{"formula": "ScLaC", "sg": "Pmmn", "xc": "r²SCAN", "density of states within about 0.2 eV of the Fermi level [states/eV per atom]": 0.857, "resistivity times mean free path, ρλ (mean over directions) [10⁻¹⁶ Ω m²]": 31.81}